Compound & System & Functional & Result \\
\hline
cubic diamond (C) & magnesium–hydrogen complex ($\mathrm{Mg_{C}}$–$\mathrm{H_{i}}$), charge +1, spin 1, about C3v symmetry, nucleus: C with 4 C at 1.47 to 1.56 Å, 1.47 Å from the atom with the most spin, mean of 6 alike & hybrid DFT (HSE06) & A$_{iso}$(¹³C) -7.39 MHz; axial component b of the carbon-13 hyperfine tensor (A∥ = a + 2b) 1.28 MHz; spin density integrated over the atom's Voronoi cell 0.009 electrons; s-orbital spin population in the atom's PAW sphere -0.002 electrons; local p-channel spin population (PAW-sphere projection) 0.001 electrons \\
transition state of the gas-phase protolysis Ir(cod)Cp + CH3OH → Ir(CH3O)(cod) + CpH & singlet path; cod: 1,5-cyclooctadiene & ωB97X-D3(BJ) & length of the Ir-C bond being cleaved 2.30 Å; Mayer bond order for the Ir-C bond being cleaved 0.80; length of the H-O bond being cleaved 1.34 Å; Mayer bond order for the H-O bond being cleaved 0.28; distance between the Ir and O atoms of the bond being made 2.04 Å; Mayer bond order of the forming Ir-O bond 0.46 \\